Q: What does PBEsol give for tetragonal vanadium molybdenum carbide V3MoC4 (space group P4/mmm)?
A: The D(E) averaged from about 0.4 eV below to about 0.4 eV above EF is 0.554 states/eV per atom.

Q: What does HSE06+D3(BJ) give for monoclinic HfTaS2Se2 (space group C2/m) (-2.25% (100) biaxial strain, out-of-plane dimension fixed)?
A: The computed electronic band gap is 0.0 eV.